Calculated properties

When a neutral Xe interstitial in Sr2AuGa4Ge3 [P-4m2] (40-atom cell) is calculated with PBEsol, the density of states within about 0.4 eV of the Fermi level is 0.304 states/eV per atom.
When Pb substituting for Si in Cu2ZnSiSe4 [Pmn21] (1 in 4) is calculated with optB86b-vdW (remark: doubtful: it includes the strain energy of another functional's geometry), the substitution energy is 1.02 eV.